At the RPBE level, a single gold adatom on one pseudomorphic layer of Au on Ru(0001) (remark: not checked against measurements; the added element's arrangement is assumed) shows an adatom migration barrier for hopping in the most favourable direction of 0.068 eV. According to r2SCAN+rVV10, a single Ru adatom on Bi-substituted Cu(111) (Bi in 1/4 of the top layer) (remark: not checked against measurements; the adatom is metastable, as it's lower once it enters or rearranges the surface; functionals disagree on its spin; the added element's arrangement is assumed) has an adatom migration barrier for hopping in the most favourable direction of 0.628 eV and an energy barrier for the exchange mechanism with a surface atom of 0.923 eV.